Computed values

a dielectric-dependent hybrid with spin–orbit coupling run on KNbO3/KTaO3 on SrTiO3(001) (remark: this method failed a lab check: barrier for electrons) finished: conduction band offset Ec(KTaO₃) − Ec(KNbO₃) = 0.672 eV